DFT results

crystal  space group  theory  shear modulus [GPa]  E [GPa]  observed
Cu3TaTeSe2S  Cm  r2SCAN+rVV10  27  67  -
YBiTe3  R3m  r2SCAN+rVV10  20  48  -
Bi2O2Se  I4/mmm  r2SCAN+rVV10  33  89  Young's modulus = 59.9 GPa
intermetallic Li6Sr2Mg  P-3m1  DFT (r2SCAN)  5  14  -
Na2AsTe2  P212121  r2SCAN+rVV10  11  27  -
ScAuGe  P63mc  DFT (r2SCAN)  51  132  -
niobium molybdenum tin germanide Nb3Mo3SnGe  R3  DFT (r2SCAN)  107  274  -
ScGe3Te6  P-1  r2SCAN+rVV10  14  35  -
silver tin antimonide AgSn2Sb3  P-3m1  DFT (r2SCAN)  22  59  -
palladium germanide Pd3Ge2  Cmcm  DFT (r2SCAN)  48  129  -
thallium barium oxide Tl2BaO2  R-3m  DFT (r2SCAN)  11  30  -
titanium vanadium gallium carbide TiV3Ga2C2  P3m1  DFT (r2SCAN)  128  310  -